Ni2Ge (P-62m), +2% biaxial strain in the (0001) plane | r²SCAN | lattice strain Δd/d0 of the (0001) planes -3.064 %
Cr2Ir (Cmcm) | r²SCAN | density of states N(E) averaged over approximately EF ± 0.2 eV 1.145 states/eV per atom
VSn3S2Se6 (P3m1) | SevenNet-0 (machine-learned potential) (remark: doubtful: it includes the strain energy of another functional's geometry) | ΔEf -0.40 eV/atom
Cu2AlBS4 (C2) | vdW-DF-cx | average volume per atom 16.1 Å³/atom